{"compound": "Ca3MgGe2O8", "space_group": "P21/c, No. 14", "system": "(10-2) surface", "method": "r2SCAN meta-GGA", "surface energy [J m-2]": 1.01}
{"compound": "LiNi6Si4", "space_group": "P-6m2, No. 187", "system": "(20-21) surface, spin polarisation off", "method": "r2SCAN meta-GGA", "surface energy [J m-2]": 1.57}
{"compound": "CuZn2GaS4", "space_group": "Cm, No. 8", "system": "(31-3) surface", "method": "r2SCAN meta-GGA", "surface energy [J m-2]": 0.54}
{"compound": "BaMg3Cd12Te16", "space_group": "I-43m, No. 217", "system": "(321) surface", "method": "r2SCAN meta-GGA", "remark": "perhaps lowered by a distortion", "surface energy [J m-2]": 0.37}
{"compound": "gallium orthoarsenate", "space_group": "C2221, No. 20", "system": "(011) surface", "method": "r2SCAN meta-GGA", "surface energy [J m-2]": 0.79}
{"compound": "Ag2GaAlSe4", "space_group": "I-4, No. 82", "system": "(102) surface", "method": "r2SCAN meta-GGA", "surface energy [J m-2]": 0.43}
{"compound": "Pb18TiSiO22", "space_group": "I4", "system": "(100) surface", "method": "r2SCAN+rVV10", "surface energy [J m-2]": 0.64}
{"compound": "double perovskite calcium orthotellurate", "system": "(100) surface", "method": "r2SCAN meta-GGA", "remark": "perhaps lowered by a distortion", "surface energy [J m-2]": 1.34}
{"compound": "K3Ca2F7", "space_group": "I4/mmm", "system": "(110) surface", "method": "r2SCAN+rVV10", "remark": "perhaps lowered by a distortion", "surface energy [J m-2]": 0.48}
{"compound": "Ti2Nb2SiC3", "space_group": "P63/mmc, No. 194", "system": "(10-11) surface", "method": "r2SCAN meta-GGA", "surface energy [J m-2]": 2.24}
{"compound": "La2ZnO4", "space_group": "Pnma, No. 62", "system": "(110) surface", "method": "r2SCAN+D4", "surface energy [J m-2]": 0.90}
{"compound": "Hf2Pd2In", "space_group": "P4/mbm, No. 127", "system": "(210) surface", "method": "r2SCAN meta-GGA", "surface energy [J m-2]": 1.72}
{"compound": "Mn6Co5Ga", "space_group": "Cmmm, No. 65", "system": "(001) surface", "method": "r2SCAN meta-GGA", "surface energy [J m-2]": 2.00}
{"compound": "ZrMnSi2", "space_group": "Immm", "system": "(112) surface", "method": "r2SCAN meta-GGA", "surface energy [J m-2]": 2.01}
{"compound": "TiMoN2", "space_group": "Pmmn, No. 59", "system": "(012) surface", "method": "r2SCAN meta-GGA", "surface energy [J m-2]": 2.20}
{"compound": "TiMnAs2", "space_group": "P-3m1, No. 164", "system": "(01-12) surface", "method": "r2SCAN meta-GGA", "surface energy [J m-2]": 1.01}